Simulation summary

a regular Si-Si bond near the interface of SiO2 on Si0.75Ge0.25(001) strained to Si, 1.4 Å into the Si0.75Ge0.25 from interface 1, at a site bonded to 1 O + 3 Si
functional: HISS
remark: one site in one model; one charge is only metastable; the same calculation in HSE06 missed its lab check
transition level above valence band of Si0.75Ge0.25 (+2/0): -0.73 eV

P on Si's site with added H near the interface of HfO2/SiO2 on Si0.75Ge0.25(001) strained to Si, 3.1 Å into the Si0.75Ge0.25 from interface 1, the upper (001) face of Si0.75Ge0.25 against SiO2
functional: r2SCAN
remark: one site in one model; one charge is only metastable; the passivant doesn't stay bonded at the defect; the same calculation in HSE06 missed its lab check
transition level above valence band of Si0.75Ge0.25 (+2/0): -0.36 eV

Si vacancy near the interface of coherently strained Si0.75Ge0.25 on a Si(001) substrate, 7.5 Å into the Si from interface 1, at a site bonded to 4 Si
functional: HISS
remark: one site in one model; one charge is only metastable; the same calculation in HSE06 missed its lab check
transition level above valence band of Si0.75Ge0.25 (+2/+1): -0.10 eV